{"formula": "2×1-reconstructed (100) face of silicon with each row consisting of identically oriented NH₂–Si–Si–H dimers", "case": "gain peak (mostly the Si-H stretch of SiH bonded to three Si; the lower in wavenumber of 2 such) in the infrared difference spectrum (after less before, reacting groups only, field normal to the surface, 20 cm-1 line width) of the step N-H* + MoO2Cl2 → N-MoO2Cl* + HCl, lateral cell size 1.2 nm²", "xc": "r2SCAN+rVV10", "remark": "the product may have lower forms", "harm. freq. [1/cm]": 2153}
{"formula": "α-cristobalite SiO2(101) with 4.9 single silanols per nm²", "case": "band of the Si-O stretch of OH bonded to Si (mixed with the motion of the slab's own bonds; bend of OH bonded to Si; one mode per cell) at the reacting site before the step O-HfCl3* + N2H4 → O-HfCl2(NHNH2)* + HCl (earlier: HfCl4 binds at O-H and loses Cl as HCl), 1.6 nm² cell", "xc": "PBEsol", "remark": "such values missed their lab check in r2SCAN+rVV10", "harm. freq. [1/cm]": 953}